Calculated properties

- amorphous gallium zinc oxide with an atomic Ga:Zn ratio of 2:1, Ga atom (with a share of the trapped electrons; neighbours O at 1.85, 1.90 and 1.93 Å; nearest metal Ga at 2.53 Å; 3.07 Å from the defect) at an O vacancy holding one H (charge -1; as H on metal; the missing O was bonded to 2 Ga and 1 Zn; nearest metals Ga at 1.8 Å, Ga at 1.9 Å, Ga at 3.1 Å, Ga at 3.1 Å and Zn at 3.3 Å): r2SCAN meta-GGA (remark: such values missed their lab check; a learned potential made the glass; metals trap two of the electrons) C_Q(⁷¹Ga) 14.8 MHz, asymmetry parameter η of the electric field gradient tensor 0.58
- amorphous gallium zinc oxide with an atomic Ga:Zn ratio of 1:5, Ga atom (bonded to 4 O at 1.82 to 1.89 Å), defect-free, melt-quenched sample 4: r2SCAN meta-GGA (remark: such values missed their lab check; a learned potential made the glass) C_Q(⁷¹Ga) 18.2 MHz, asymmetry parameter η of the electric field gradient tensor 0.32
- amorphous mixed oxide of indium, gallium and zinc in the atomic proportions 2:3:1, Ga atom (bonded to 4 O; 3.22 Å from the defect) at interstitial H (charge -1; as a hydroxyl; nearest metals Zn at 2.3 Å, Ga at 2.5 Å, In at 2.7 Å, In at 3.0 Å and Ga at 3.1 Å): r2SCAN meta-GGA (remark: such values missed their lab check; a learned potential made the glass; it may ionize in a larger cell; metals trap two of the electrons, and in HSE06 such forms are almost never as stable as charge +1; includes a lasting rearrangement of the glass) C_Q(⁷¹Ga) 18.2 MHz, asymmetry parameter η of the electric field gradient tensor 0.82
- amorphous In-Ga-Zn oxide (In:Ga:Zn = 3:2:1), Ga atom (bonded to 4 O; 2.74 Å from the defect) at an O vacancy holding one H (charge +1; as H on metal; the missing O was bonded to 2 In and 1 Ga; nearest metals In at 1.9 Å, In at 2.1 Å, Ga at 2.7 Å, Ga at 3.1 Å and Ga at 3.4 Å): r2SCAN meta-GGA (remark: such values missed their lab check; a learned potential made the glass) C_Q(⁷¹Ga) 23.5 MHz, asymmetry parameter η of the electric field gradient tensor 0.12
- amorphous In-Ga-Zn oxide (In:Ga:Zn = 1:4:1), Ga atom (bonded to 4 O; 3.63 Å from the defect) at an O vacancy holding two H (charge 0; as two H on metals; the missing O was bonded to 1 In, 1 Ga and 2 Zn; nearest metals Zn at 1.9 Å, Zn at 2.0 Å, In at 2.2 Å, Ga at 2.3 Å and Ga at 3.6 Å): r2SCAN meta-GGA (remark: such values missed their lab check; a learned potential made the glass; includes a lasting rearrangement of the glass) C_Q(⁷¹Ga) 24.5 MHz, asymmetry parameter η of the electric field gradient tensor 0.54
- amorphous indium gallium oxide with an atomic In:Ga ratio of 1:5, Ga atom (bonded to 5 O; 3.92 Å from the defect) at an O vacancy holding one H (charge -1; as H on metal; the missing O was bonded to 1 In and 2 Ga; nearest metals Ga at 1.4 Å, Ga at 1.6 Å, In at 2.4 Å, Ga at 2.8 Å and Ga at 3.4 Å): LAK on r2SCAN geometries (remark: such values missed their lab check; a learned potential made the glass; metals trap two of the electrons, and in HSE06 such forms are almost never as stable as charge +1; the sign means little, as η is near 1) C_Q(⁷¹Ga) -10.5 MHz
- amorphous gallium zinc oxide with an atomic Ga:Zn ratio of 5:1, Ga atom (bonded to 4 O at 1.83 to 1.87 Å), defect-free, melt-quenched sample 6: HSE06 on r2SCAN geometries (remark: such values missed their lab check; a learned potential made the glass) C_Q(⁷¹Ga) -12.4 MHz
- amorphous In-Ga-Zn oxide (In:Ga:Zn = 4:1:1), Ga atom (bonded to 5 O; 2.64 Å from the defect) at an O vacancy holding one H (charge -1; as H on metal; the missing O was bonded to 3 In and 1 Zn; nearest metals In at 1.9 Å, Zn at 2.2 Å, In at 2.3 Å, In at 2.5 Å and Ga at 3.2 Å): LAK on r2SCAN geometries (remark: such values missed their lab check; a learned potential made the glass; it may ionize in a larger cell; metals trap two of the electrons, and in HSE06 such forms are almost never as stable as charge +1) C_Q(⁷¹Ga) 23.5 MHz